Calculated properties

S1 Zr3 (space group P4₂/n, #86)
functional: r²SCAN
formation energy per atom: -0.90 eV/atom

Cd1 Ge1 In2 Sb4 (space group I4̄2m, #121)
functional: r2SCAN+rVV10
formation energy per atom: -0.09 eV/atom

Li2SnS3 (space group C2/c)
functional: r2SCAN+rVV10
formation energy per atom: -1.07 eV/atom

Bi1 O6 Sb1 W1 (space group C2, #5)
functional: r²SCAN
formation energy per atom: -1.82 eV/atom